Calculated properties

MS2 run on Cu2CdSiSeSTe2 (space group P1) (remark: doubtful: it includes the strain energy of another functional's geometry) finished: energy of mixing from Cu2CdSiS2Te2 and Cu2CdSiSe2Te2 in the C2 structure = 0.612 meV/atom